Computed values

Within r²SCAN, an O atom (bonded to 2 In, 1 Ga and 1 Zn; 3.78 Å from the defect) at interstitial H (charge -1; as a hydroxyl; nearest metals Zn at 2.4 Å, Zn at 2.4 Å, Zn at 2.5 Å, Zn at 2.5 Å and Ga at 2.6 Å) in reduced-density amorphous InGaZnO4 (ρ = 4.75 g cm⁻³) (remark: not checked against measurements; a learned potential made the glass; it may ionize in a larger cell; metals trap two of the electrons, and in HSE06 such forms are almost never as stable as charge +1; without the cell's charged background, about 0.2 eV higher per unit of positive charge; with the core hole its sign may differ) is found to have an O 1s binding energy shift in the initial-state approximation, relative to the O mean in the pristine film of 0.23 eV and an O 1s binding energy shift in the initial-state approximation, relative to the same atom without the defect of 0.09 eV.

An O atom (bonded to 2 Ga and 1 Zn; 2.63 Å from the defect) at interstitial H (charge +1; as a hydroxyl; nearest metals Ga at 2.3 Å, Ga at 2.4 Å, Ga at 2.6 Å, Zn at 2.7 Å and In at 2.7 Å) in amorphous indium gallium zinc oxide with an atomic ratio of In:Ga:Zn = 2:2:1 was studied in r²SCAN (remark: not checked against measurements; a learned potential made the glass; without the cell's charged background, about 0.2 eV higher per unit of positive charge; with the core hole its sign may differ), where its O 1s binding energy shift in the initial-state approximation, relative to the O mean in the pristine film equals -0.07 eV and its O 1s binding energy shift in the initial-state approximation, relative to the same atom without the defect equals 0.05 eV.